Simulation summary

compound  symmetry  method  result
Nb₂W₃  I4/mmm  DFT-r2SCAN  elastic constant C11 438 GPa; elastic constant C12 168 GPa; elastic constant C13 169 GPa; elastic constant C33 425 GPa; elastic constant C44 81.6 GPa; elastic constant C66 82.2 GPa
manganese dicyanamide (MnC₄N₆)  P4₂/mnm  DFT-r2SCAN  net spin moment 0.00 Bohr magnetons per atom
Y₆TaO₁₂  R3̄  DFT-r2SCAN  mh (∥ ab) 7.7 mₑ; hole effective mass along c 6.7 mₑ
NiFeS₄  P2₁/c  DFT-HSE06  calculated energy gap 2.01 eV